{"formula": "hydroxylated monoclinic ZrO2(-111), with 4.5 bridging OH per nm²", "case": "reaction O-H* + Ru(tmm)(CO)3 → O-Ru(CO)3(tmm·H)* (Ru(tmm)(CO)3 = tricarbonyl(trimethylenemethane)ruthenium) at a full inhibitor layer of 3-hexyne (bound by hexyne + H* → C6H11*; 3.0 per nm²), less one molecule per cell,, 1.33 nm² cell", "xc": "r2SCAN+rVV10", "remark": "the reference layer relaxed to a lower form", "reacting H-C distance at the transition state [Å]": 1.20, "reacting Ru-O distance at the transition state [Å]": 2.99, "reacting O-H distance at the transition state [Å]": 1.55, "reacting Ru-C distance at the transition state [Å]": 2.62}
{"formula": "reaction Rh(CH3C(O)CC(CH3)O)(acac)* → Rh(acac)* + CH3C(O)CC(CH3)O* on Al/Rh-terminated RhAl(110)", "case": "acac: acetylacetonate", "xc": "optB88-vdW//rev-vdW-DF2", "remark": "this method puts whole depositions too far uphill", "reaction energy (each species adsorbed separately) [eV]": -0.25}
{"formula": "Si-I", "case": "substitutional chromium dopant (Cr_Si), charge q = 0, 2S = 2", "xc": "PBEsol (partly with r2SCAN force constants) + T-matrix and Boltzmann transport", "remark": "the same calculation in r2SCAN missed its lab check; leaves out scattering by the defect's spin or reorientation; from a small supercell, whose images affect the defect strongly", "threshold defect concentration (lowering the lattice thermal conductivity at 300 K by 10%) [cm⁻³]": 5.3e+18, "threshold defect concentration (lowering the lattice thermal conductivity at 300 K by 50%) [cm⁻³]": 1.2e+20}
{"formula": "amorphous In-Ga-Zn-O (In:Ga:Zn = 3:1:1)", "case": "O atom (bonded to 3 In and 1 Zn; 3.60 Å from the defect) at interstitial H (charge +1; as a hydroxyl; nearest metals In at 2.6 Å, In at 2.7 Å, Zn at 2.9 Å, In at 2.9 Å and In at 3.1 Å)", "xc": "HSE06 on r2SCAN geometries", "remark": "such values missed their lab check; a learned potential made the glass; the sign means little, as η is near 1", "quadrupole coupling C_Q of ¹⁷O [MHz]": -1.05}
{"formula": "Hf-substituted rutile TiO2 (1 Hf_Ti per 8-f.u. cell)", "case": "(101) epitaxy on MoO2, misfit fully accommodated elastically, film symmetry P1", "xc": "PBEsol", "remark": "not checked against measurements; for one orientation of the dopants", "lowest zone-center optical phonon (24-atom cell, no LO-TO splitting) [cm-1]": 54, "highest zone-center optical phonon (24-atom cell, no LO-TO splitting) [cm-1]": 772}
{"formula": "reaction cyclo[C(CH(CH)(CH2))CCHC(CH3)(O)CCH]* → CH3C(O)CCHC(CCH)CH(CH)CH2* on Ru(10-15)", "xc": "harmonic transition-state theory on RPBE//rev-vdW-DF2", "log10 of the forward rate constant in s⁻¹ (200 °C)": 3.7, "log10 of the forward rate constant in s⁻¹ (300 °C)": 5.5, "log10 of the forward rate constant in s⁻¹ (400 °C)": 6.8, "log10 of the backward rate constant in s⁻¹ (300 °C)": -2.9}
{"formula": "the aqueous cleavage of the Si-H bond of SiH-H on an edge of a ten-atom cage cut from silicon and capped with H, as on a (100) face (a cluster model of silicon) by OH⁻", "case": "3 further explicit waters, etchant at 1 mol/L, associative path", "xc": "PBE0-D3(BJ)/SMD//B3LYP-D4", "remark": "this method missed its lab check; the change with temperature is unreliable", "log10 of the Eyring rate per bond in s⁻¹ (80 °C, 1 mol/L of etchant)": 1.1}
{"formula": "wurtzite ZnO", "sg": "P6_3mc", "case": "vacancy–hydrogen defect pair (Vac_O–H_i), M_tot = 0 μ_B at q = +3, M_tot = 1 μ_B at q = +2, metastable state at q = +3", "xc": "HSE06 + one-dimensional multiphonon theory", "remark": "one charge is never the lowest (negative U); the pair isn't bound at some charges; one vibration describes it poorly; from an extrapolated curve; near or past the s-wave limit, so it only shows fast capture; such values missed their lab check badly, and real capture can be far faster", "direct multiphonon capture cross-section at 300 K (electron capture at charge +3) [cm²]": 1.7e-11, "direct multiphonon capture cross-section at 150 K (electron capture at charge +3) [cm²]": 3.7e-11, "direct multiphonon capture cross-section at 450 K (electron capture at charge +3) [cm²]": 1e-11, "direct multiphonon capture coefficient at 300 K (electron capture at charge +3) [cm³/s]": 0.00039, "activation energy of the capture cross-section near 300 K (electron capture at charge +3) [eV]": -0.03}